## rhombohedral manganese(III) fluoride (R3̄), transition: Curie
PBE force theorem, Monte Carlo results
force-theorem Curie point: 206 K

## cubic MnCo₂Ge (Fm3̄m), transition: Curie
PBE force theorem, Monte Carlo results
force-theorem Curie point: 968 K
experiment: Curie temperature 905 K

## tetragonal CrGeO₄ (I4₁/a), transition: Curie
PBE force theorem, Monte Carlo results
force-theorem Curie point: 252 K

## C15 Fe₂Hf (Fd3̄m), transition: Curie
PBE force theorem, Monte Carlo results
force-theorem Curie point: 975 K
experiment: Curie temperature 591 K (MgCu2 type)

## orthorhombic FeMn₃Sb₄ (Cmce), transition: Curie
PBE force theorem, Monte Carlo results
force-theorem Curie point: 371 K

## cubic Ni₈Mn₃Sb₅ (Pm3̄m), transition: Curie
PBE force theorem, Monte Carlo results
force-theorem Curie point: 208 K

## Co3Ni (P63/mmc), transition: Curie
PBE force theorem, Monte Carlo results
force-theorem Curie point: 1384 K
experiment: Co3Ni (fcc, Fm-3m): Curie temperature 1255 K (specific heat)

## hexagonal Bi₆Mn₆Li (P6̄2m), transition: Curie
PBE force theorem, Monte Carlo results
force-theorem Curie point: 534 K

## hexagonal cobalt (P6₃/mmc), transition: Curie
PBE force theorem, Monte Carlo results
force-theorem Curie point: 1297 K
experiment: Co (fcc, Fm-3m): Curie temperature 1404 K

## Cu2MnIn (Fm-3m), transition: Curie
PBE force theorem, Monte Carlo results
force-theorem Curie point: 540 K
experiment: Curie temperature 500 K (L21)

## Cu3Au-type Pd₃Mn, transition: Curie
PBE force theorem, Monte Carlo results
force-theorem Curie point: 153 K
experiment: Curie temperature 190 K (L1_2 (Cu3Au type), ordered alloy, heat-treated under high pressure)